Computed values

formula & symmetry & system & theory & remark & result & measured \\
\hline
Ti$_2$Al$_2$BaO$_8$ & P$\bar{3}$ & - & hybrid DFT (HSE06) & - & electronic permittivity 2.80; refractive index 1.67; birefringence 0.007; reflectance below the gap 0.063; electronic polarisability 19.0 Å³ per formula unit & - \\
Au$_5$Cs$_7$O$_2$ & Immm & electrons as charge carriers & r²SCAN + SOC & The undoped crystal's own electrons and holes change the coefficient by 10 μV/K or more up to 10¹⁸ per cm³ at 900 K, and the second set's often at heavier doping and lower temperature too. Those values hang on the gap, and on giving electrons and holes the same relaxation time. r2SCAN usually makes a gap too narrow. HSE06 gives these bands a gap of 1.71 eV & highest power factor over relaxation time (300 K) 7.7 ×10¹⁰ W/(m K² s); highest power factor over relaxation time (600 K) 18 ×10¹⁰ W/(m K² s); highest power factor over relaxation time (900 K) 26 ×10¹⁰ W/(m K² s) & - \\
beta-K$_2$CO$_3$ & - & free holes & HSE06 + SOC & The holes are so heavy that they may hop rather than move in bands, which the calculation assumes & Seebeck coefficient at 600 K (doping 1e+18 per cm³) 819 μV/K; Seebeck coefficient at 600 K (doping 1e+19 per cm³) 621 μV/K; Seebeck coefficient at 600 K (doping 1e+20 per cm³) 422 μV/K; Seebeck coefficient at 600 K (doping 1e+21 per cm³) 222 μV/K & - \\
mullite-type Al$_4$Bi$_2$O$_9$ & - & - & DFT (r2SCAN) & - & band gap's slope at 300 K -0.52 meV/K; band gap's zero point shift -395 meV; band gap's shift at 300 K -480 meV; band gap's change from 0 to 300 K -85 meV; mean electronic permittivity 4.00 & - \\
BiNF$_3$ & C2/c & - & r²SCAN+rVV10 & without LO-TO splitting & highest zone-center phonon 2411 cm-1 & - \\
NiFe2(PO4)2 & P21/c & - & r²SCAN+U & - & isochoric specific heat at 298 K 0.609 J/(g K) & - \\
InP5 & Pmc21 & electrons & r²SCAN + SOC & The undoped crystal's own electrons and holes change the coefficient by 10 μV/K or more up to 10¹⁸ per cm³ at 600 K and up to 10¹⁹ at 900 K, and the second set's often at heavier doping and lower temperature too. Those values hang on the gap, and on giving electrons and holes the same relaxation time. r2SCAN usually makes a gap too narrow. HSE06 gives these bands a gap of 0.90 eV & Seebeck coefficient at 600 K (doping 1e+18 per cm³) -541 μV/K; Seebeck coefficient at 600 K (doping 1e+19 per cm³) -380 μV/K; Seebeck coefficient at 600 K (doping 1e+20 per cm³) -204 μV/K; Seebeck coefficient at 600 K (doping 1e+21 per cm³) -100 μV/K & - \\
SmNaSe$_2$ & R$\bar{3}$m & electrons as charge carriers & r²SCAN + SOC & - & Seebeck coefficient at 600 K (doping 1e+18 per cm³) -614 μV/K; Seebeck coefficient at 600 K (doping 1e+19 per cm³) -416 μV/K; Seebeck coefficient at 600 K (doping 1e+20 per cm³) -225 μV/K; Seebeck coefficient at 600 K (doping 1e+21 per cm³) -78 μV/K & - \\
NbSe$_2$Cl$_2$ & P$\bar{1}$ & - & r²SCAN + SOC & The undoped crystal's own electrons and holes change the coefficient by 10 μV/K or more up to 10¹⁸ per cm³ at 900 K, and the second set's often at heavier doping and lower temperature too. Those values hang on the gap, and on giving electrons and holes the same relaxation time. r2SCAN usually makes a gap too narrow. HSE06 gives these bands a gap of 1.87 eV & undoped conductivity over relaxation time (600 K) 0.00016 ×10¹⁸ per Ω m s; undoped conductivity over relaxation time (900 K) 0.010 ×10¹⁸ per Ω m s & - \\
scheelite VSmO$_4$ & - & electrons as charge carriers & hybrid DFT (HSE06) & - & Seebeck coefficient at 300 K (doping 1e+18 per cm³) -702 μV/K; Seebeck coefficient at 300 K (doping 1e+19 per cm³) -505 μV/K; Seebeck coefficient at 300 K (doping 1e+20 per cm³) -312 μV/K; Seebeck coefficient at 300 K (doping 1e+21 per cm³) -152 μV/K & - \\
ZnEuSbF & P4/nmm & - & DFT (r2SCAN) & - & mean on site force constant (Eu) 77 N/m; mean on site force constant (Zn) 61 N/m; mean on site force constant (Sb) 107 N/m; mean on site force constant (F) 58 N/m & - \\
TiAlYO$_5$ & Pbam & free holes & r²SCAN + SOC & The holes are so heavy that they may hop rather than move in bands, which the calculation assumes & Seebeck coefficient at 900 K (doping 1e+18 per cm³) 867 μV/K; Seebeck coefficient at 900 K (doping 1e+19 per cm³) 669 μV/K; Seebeck coefficient at 900 K (doping 1e+20 per cm³) 471 μV/K; Seebeck coefficient at 900 K (doping 1e+21 per cm³) 274 μV/K & - \\
A15 Mo3Si & Pm-3n & - & DFT (r2SCAN) & - & mean linear thermal expansion at 300 K 5.8 ppm/K; mean linear thermal expansion from 300 to 1000 K 6.3 ppm/K; fully quasi harmonic thermal expansion at 300 K 5.9 ppm/K; mean Gruneisen parameter at 300 K 1.75; thermal pressure at 300 K 4.5 MPa/K; zero point swelling 0.33 % of volume & linear thermal expansion coefficient = 7.11 10⁻⁶/K (cubic) \\
K3AcBi2S6 & C2/m & - & r²SCAN+rVV10 & - & vibrational free energy (50 K) 26 meV/atom; vibrational free energy (100 K) 21 meV/atom; vibrational free energy (200 K) -2 meV/atom; vibrational free energy (298 K) -36 meV/atom; vibrational free energy (600 K) -183 meV/atom; vibrational free energy (1000 K) -438 meV/atom & - \\
YMoB4 & Pbam & - & HSE06 + SOC & - & undoped Seebeck coefficient (c, 300 K) 416 μV/K; undoped Seebeck coefficient (c, 600 K) 240 μV/K; undoped Seebeck coefficient (c, 900 K) 161 μV/K & - \\
normal spinel SnMg$_2$O$_4$ & - & free holes & HSE06 + SOC & - & Seebeck coefficient at 600 K (doping 1e+18 per cm³) 809 μV/K; Seebeck coefficient at 600 K (doping 1e+19 per cm³) 611 μV/K; Seebeck coefficient at 600 K (doping 1e+20 per cm³) 413 μV/K; Seebeck coefficient at 600 K (doping 1e+21 per cm³) 220 μV/K & - \\